{"compound": "Na2CrSe3", "space_group": "C2/m, No. 12", "method": "DFT-r2SCAN", "⟨q_Bader⟩(Na) [e]": 0.84, "⟨q_Bader⟩(Cr) [e]": 1.28, "⟨q_Bader⟩(Se) [e]": -0.99}
{"compound": "Rb2TbGaSi4O12", "space_group": "C2/c, No. 15", "method": "DFT-r2SCAN", "⟨q_Bader⟩(Rb) [e]": 0.89, "⟨q_Bader⟩(Tb) [e]": 2.29, "⟨q_Bader⟩(Ga) [e]": 2.00, "⟨q_Bader⟩(Si) [e]": 3.33, "⟨q_Bader⟩(O) [e]": -1.62}
{"compound": "ScGa2", "space_group": "Imma, No. 74", "method": "DFT-r2SCAN", "⟨q_Bader⟩(Sc) [e]": 1.45, "⟨q_Bader⟩(Ga) [e]": -0.72}
{"compound": "Sr3Al2ZrO8", "space_group": "P-3m1, No. 164", "method": "DFT-r2SCAN", "⟨q_Bader⟩(Sr) [e]": 1.62, "⟨q_Bader⟩(Al) [e]": 2.55, "⟨q_Bader⟩(Zr) [e]": 2.66, "⟨q_Bader⟩(O) [e]": -1.58}